Q: What does DFT-PBE give for a neutral H interstitial in PbSiGe2 (space group P1) (32-atom cell) (remark: doubtful: it relaxed to a cell whose proportions differ from the given one's by over 8%)?
A: The density of states within about 0.4 eV of the Fermi level is 0.171 states/eV per atom.

Q: What does DFT-PBE give for Ga₂AlSb₃ (space group #119)?
A: The volume is 30.0 Å³/atom.